Calculated properties

compound  symmetry  system  functional  result
benitoite-type BaSi4O9  -  Si-site Zn (6-fold site), 1 in 8  DFT-r2SCAN  lattice parameter a 6.569 Å; c-axis length 9.691 Å; average distance from the dopant site to its 6 nearest neighbors 1.992 Å; change in cell volume per atom 5.201 %
MgAu8Ga2  P-1  -  DFT-r2SCAN  lattice parameter a 4.008 Å; cell length b 6.634 Å; c-axis length 7.883 Å